Simulation summary

FeYSi (100) surface (space group #129), 12.0 Å film by PBEsol → total magnetic moment per atom 0.23 μB/atom
TiCoInSe3 (space group #11), neutral V_In center, 36-atom cell, from the pure elements by PBEsol → defect formation energy 0.20 eV
LiCrSe2 (space group R-3m) by HSE06 → conduction-band effective mass 0.73 m₀
aluminum tetraoxycarbide (space group #36), Nb_Al center (site 3 of 3), 12.5% Nb by HISS (remark: doubtful) → calculated largest eigenvalue gap in the neighborhood of the Fermi level 2.297 eV
Cu3Sc3SiGe2 (10-10) surface (space group #189), 16.7 Å film by PBEsol → WF 3.24 eV
K8BC7 (space group #3), far pair by r2SCAN → cell spin magnetic moment 2 Bohr magnetons, max. atomic spin moment m_s 0.175 Bohr magnetons, E(pair) − E(isolated defects) 0.009 eV
lithium niobate-type magnesium titanate by evGW0@r²SCAN → calculated largest eigenvalue gap in the neighborhood of the Fermi level 6.049 eV, calculated energy gap between occupied and unoccupied states 6.049 eV [experimental value: MgTiO3 (R-3): band gap = 3.7 eV (298 K)]
monoclinic lanthanum tantalate, K_La center, 1 in 4 by LDA (remark: doubtful: the run may have ended in a false, metastable or unconverged electronic or spin state) → cell spin magnetic moment 0.000 Bohr magnetons, max. atomic spin moment m_s 0.000 Bohr magnetons
InSm3N (space group #221), Sn_In center, 1 in 8 by HSEsol → cell spin magnetic moment 130.2 Bohr magnetons, max. atomic spin moment m_s 5.237 Bohr magnetons
Ag2Mg13 (space group #2), Cd_Ag center, 1 in 6 by OFR2 (remark: doubtful: it includes the strain energy of another functional's geometry) → energy of substitution 0.26 eV
V4SbSe8 (001) surface (space group #216), 5.1 Å film by HISS → calculated bandgap 0.00 eV
Nb2TiZnO8 (space group #3) by HSE06 → calculated largest eigenvalue gap in the neighborhood of the Fermi level 4.137 eV, calculated energy gap between occupied and unoccupied states 4.137 eV
Au4Ag3In2 (space group C2/m), (100) surface, 8.8 Å film by PBEsol → surface energy γ 1.00 J/m^2
Pb10S9Se (space group #12), neutral V_S center (site 3 of 5), 40-atom cell, from the pure elements by PET-OMAD-S (machine-learned potential) → defect formation energy 2.19 eV
Ga2PtMgSr (space group #44) by rev-vdW-DF2 → density of states N(E) averaged over approximately E_F ± 0.2 eV 0.542 states/eV per atom
VP2O7 (space group #1) by RS-DDH → calculated largest eigenvalue gap in the neighborhood of the Fermi level 6.087 eV, calculated energy gap between occupied and unoccupied states 6.087 eV, max. atomic spin moment m_s 0.787 Bohr magnetons